Calculated properties

formula; symmetry; system; functional; result
TiW2MoS8; P3m1; -3% uniaxial strain along [11-20]; GFN1-xTB (tight binding); "energy relative to the unstrained structure 8.295 meV per atom; σ (uniaxial, tension positive) -5.405 GPa"
CdZnPbGeO6; R3; on the lattice of CdZnSnGeO6; HSE06@PBE; theoretical minimum direct band gap 2.394 eV